formula	symmetry	case	functional	remark	result
In4LiY5	P4/mmm, #123	at 4 GPa	DFT (r2SCAN)	-	mean atomic volume 24.6 A^3/atom
AgHF2 (silver bifluoride)	P63/mmc, #194	+2.4% biaxial strain in the (0001) plane	MS1	-	average electron effective mass 0.58 m₀
NiTi2Si2	P4/mbm, #127	-	TM	-	N(E) within ~0.2 eV of EF 0.546 states/eV per atom
NaInSe2	I-42d	-	DFT (PBEsol)	-	heat of formation -0.77 eV atom⁻¹
CuCo7N2	P4/mmm, #123	-	DFT (PBEsol)	-	N(E) within ~0.2 eV of EF 0.974 states/eV per atom; DOS spin polarization near EF -59.50 %; maximum local spin moment 1.957 μ_B
WAs	P4/nmm, #129	on the lattice of WSi	MACE-MPA-0 (machine-learned potential)	-	B0 468 GPa
Cs4Au2PBi	Amm2, #38	-	MACE-MPA-0 (machine-learned potential)	-	B0 13 GPa
Pd2Pt7La3	R-3m, #166	-	hybrid DFT (HSE06)	-	N(E) within ~0.4 eV of EF 0.501 states/eV per atom
TaBaO3	Pm-3m, #221	on the lattice of BaPuO3	PBEsol+SOC	-	N(E) within ~0.2 eV of EF 0.304 states/eV per atom
Ga2Co2Ge	P-3m1, #164	-	RPA@r2SCAN	-	heat of formation -0.21 eV atom⁻¹
Ti3Al	P63/mmc	+5.4% shear strain between [1-100] and [0001]	r2SCAN+rVV10	-	strain energy per atom 10.29 meV per atom; shear stress component 3.697 GPa
MnFe5PtCo	Amm2	at 5 GPa	TASK	-	total magnetic moment per atom 2.48 μB/atom
Ga5N2As2Sb	Cm	-	DFT (r2SCAN)	-	mean atomic volume 18.5 A^3/atom
Pd2SSe	P-4m2, #115	-	DFT (r2SCAN)	-	mean atomic volume 20.3 A^3/atom
Sc4Ba3O9	R-3, #148	-	SevenNet-0+D3(BJ) (machine-learned potential)	doubtful	heat of formation -3.37 eV atom⁻¹
Na4HClBr2	P2/m	-	DFT (r2SCAN)	-	heat of formation -1.50 eV atom⁻¹
MoNbSe4	Pmmn, #59	-	PET-OMAD-S (machine-learned potential)	doubtful: it includes the strain energy of another functional's geometry	heat of formation -0.81 eV atom⁻¹
Cd3Zn2Se3Te2	R3m, #160	-	DFT (r2SCAN)	-	direction-averaged hole mass mh (harmonic mean) 0.281 m₀
MgGa2SiN4	Pmm2	-	HSE12	-	theoretical band-gap energy 3.28 eV
PbRaLi2Se4	I-42m, #121	-	DFT (PBEsol)	doubtful	εs 12.2
PtIr8	I4/mmm, #139	-	PET-OMat-S (machine-learned potential)	-	mean atomic volume 14.6 A^3/atom
Cd2As3I	C2/c, #15	+1% biaxial strain in the (010) plane	HSE06@PBE	-	theoretical band-gap energy 1.31 eV
HgZr4Hf	P4/mmm, #123	-	DFT (PBEsol)	-	theoretical density 9.513 g/cm³; average distance from each atom to its closest neighbor 3.098 angstrom; lattice constant a 3.137 angstrom; unit cell dimension c 13.20 angstrom; average distance from the Hg site to its 12 nearest neighbors 3.101 angstrom
Sn3Pb3Se4Te2	C2/m, #12	-	DFT (r2SCAN)	-	mean atomic volume 30.1 A^3/atom
MnWAs	P4/nmm, #129	-	DFT (PBEsol)	not the ground state	theoretical density 11.44 g/cm³; average distance from each atom to its closest neighbor 2.527 angstrom; lattice constant a 3.784 angstrom; unit cell dimension c 6.358 angstrom; average distance from the W site to its 12 nearest neighbors 2.705 angstrom
Hf2TaNbCr8	P-4m2	-	DFT (r2SCAN)	-	N(E) within ~0.4 eV of EF 0.644 states/eV per atom; VRH shear modulus G 85.13 GPa; modulus of elasticity (Hill average) 227.0 GPa; elastic constant C11 344.6 GPa; elastic constant C12 158.4 GPa; elastic constant C13 177.1 GPa
NbIr2Al5	I4/mmm	-	MACE-MPA-0 (machine-learned potential)	-	mean atomic volume 15.0 A^3/atom
Ni7Mn	Fm-3m, #225	at 8 GPa	DFT (PBEsol)	-	lattice constant a 6.900 angstrom; theoretical density 9.418 g/cm³; average distance from each atom to its closest neighbor 2.439 angstrom; shortest center-to-vertex distance in the Mn coordination polyhedron 2.439 angstrom; longest center-to-vertex distance in the Mn coordination polyhedron 2.439 angstrom; ΔV/V -3.328 %
Be4CsAs3	P4/mmm, #123	-	DFT (PBEsol)	-	heat of formation -0.25 eV atom⁻¹
C5FeSe5	C2/c, #15	-	EV93	-	theoretical band-gap energy 1.62 eV
FeSi-type AlPt	-	+1% uniaxial strain along [110]	DFT (PBEsol)	-	N(E) within ~0.2 eV of EF 0.203 states/eV per atom; strain energy per atom 0.944 meV per atom; axial stress under uniaxial loading (tensile positive) 2.053 GPa
La4Sc4Ge4CN	Cmmm	+2.4% uniaxial strain along [100]	DFT (r2SCAN)	-	longest center-to-vertex distance in the Sc coordination polyhedron 2.260 angstrom; average strain perpendicular to the loading direction -0.382 %